Computed values

DFT-r2SCAN predicts that TiTaAlC (space group P-3m1) has an elongation of the Wulff shape of 1.14, a flatness of the equilibrium crystal habit of 1, an area fraction of the dominant facet family in the Wulff shape of 42 %, an area-averaged γ of the equilibrium crystal shape (ECS) of 2.36 J/m², a formation energy of a 5 nm nanoparticle of -0.435 eV atom⁻¹ and a sphericity of the Wulff shape of 0.92.

DFT-r2SCAN gives the Sc-Sn compound Sc₃Sn (space group P6₃/mmc) an elongation of the Wulff shape of 1.036, a flatness of the equilibrium crystal habit of 1, an area-averaged γ of the equilibrium crystal shape (ECS) of 1.18 J/m², a formation energy of a 5 nm nanoparticle of -0.297 eV atom⁻¹ and a sphericity of the Wulff shape of 0.95.

DFT-r2SCAN gives the lanthanum rhodium boride LaRh₃B (space group Pm3̄m) an elongation of the Wulff shape of 1, a flatness of the equilibrium crystal habit of 1, an area fraction of the dominant facet family in the Wulff shape of 48 %, an area-averaged γ of the equilibrium crystal shape (ECS) of 1.857 J/m², a formation energy of a 5 nm nanoparticle of -0.511 eV atom⁻¹ and a sphericity of the Wulff shape of 0.97.

DFT-r2SCAN predicts that the neodymium vanadium germanide NdVGe₃ (space group P6₃/mmc) has an elongation of the Wulff shape of 1.01, a flatness of the equilibrium crystal habit of 1, an area fraction of the dominant facet family in the Wulff shape of 33 %, an area-averaged γ of the equilibrium crystal shape (ECS) of 1.21 J/m², a formation energy of a 5 nm nanoparticle of -0.395 eV atom⁻¹ and a sphericity of the Wulff shape of 0.96.

DFT-r2SCAN gives the scandium nickel telluride Sc₄NiTe (space group Pnma) an elongation of the Wulff shape of 1.18, a flatness of the equilibrium crystal habit of 1.047, an area fraction of the dominant facet family in the Wulff shape of 32 %, an area-averaged γ of the equilibrium crystal shape (ECS) of 1.05 J/m², a formation energy of a 5 nm nanoparticle of -0.452 eV atom⁻¹ and a sphericity of the Wulff shape of 0.94.

DFT-r2SCAN predicts that the Mg-Zr-Ni compound MgZrNi₄ (space group F4̄3m) has an elongation of the Wulff shape of 1, a flatness of the equilibrium crystal habit of 1, an area-averaged γ of the equilibrium crystal shape (ECS) of 2.135 J/m², a formation energy of a 5 nm nanoparticle of -0.170 eV atom⁻¹ and a sphericity of the Wulff shape of 0.98.

r2SCAN+rVV10 predicts that La4ON2 (space group R-3m) has an elongation of the Wulff shape of 1, a flatness of the equilibrium crystal habit of 1.38, an area fraction of the dominant facet family in the Wulff shape of 40 %, an area-averaged γ of the equilibrium crystal shape (ECS) of 0.85 J/m², a formation energy of a 5 nm nanoparticle of -1.685 eV atom⁻¹ and a sphericity of the Wulff shape of 0.90.

r2SCAN+rVV10 predicts that the mercury beryllium telluride HgBeTe₂ (space group I4̄2d) has an elongation of the Wulff shape of 1, a flatness of the equilibrium crystal habit of 1.02, an area fraction of the dominant facet family in the Wulff shape of 65 %, an area-averaged γ of the equilibrium crystal shape (ECS) of 0.388 J/m², a formation energy of a 5 nm nanoparticle of -0.209 eV atom⁻¹ and a sphericity of the Wulff shape of 0.90.

DFT-r2SCAN gives the tantalum antimonide Ta₅Sb₄ (space group I4/m) an elongation of the Wulff shape of 1.89, a flatness of the equilibrium crystal habit of 1, an area fraction of the dominant facet family in the Wulff shape of 68 %, an area-averaged γ of the equilibrium crystal shape (ECS) of 0.97 J/m², a formation energy of a 5 nm nanoparticle of -0.026 eV atom⁻¹ and a sphericity of the Wulff shape of 0.84.

vdW-DF-cx gives Bi2Ge2S5 (space group P-3m1) an elongation of the Wulff shape of 1, a flatness of the equilibrium crystal habit of 2.79, an area fraction of the dominant facet family in the Wulff shape of 56 %, an area-averaged γ of the equilibrium crystal shape (ECS) of 0.29 J/m², a formation energy of a 5 nm nanoparticle of -0.279 eV atom⁻¹ and a sphericity of the Wulff shape of 0.76.

r2SCAN+rVV10 predicts that the Nd-Co-Sn compound NdCo₄Sn₆ (space group I4̄2m) has an elongation of the Wulff shape of 1.1, a flatness of the equilibrium crystal habit of 1, an area fraction of the dominant facet family in the Wulff shape of 22 %, an area-averaged γ of the equilibrium crystal shape (ECS) of 1.26 J/m², a formation energy of a 5 nm nanoparticle of 0.007 eV atom⁻¹ and a sphericity of the Wulff shape of 0.97.

DFT-r2SCAN predicts that the zirconium silicide Zr₃Si (space group P4₂/n) has an elongation of the Wulff shape of 1, a flatness of the equilibrium crystal habit of 1.03, an area fraction of the dominant facet family in the Wulff shape of 24 %, an area-averaged γ of the equilibrium crystal shape (ECS) of 1.91 J/m², a formation energy of a 5 nm nanoparticle of -0.292 eV atom⁻¹ and a sphericity of the Wulff shape of 0.97.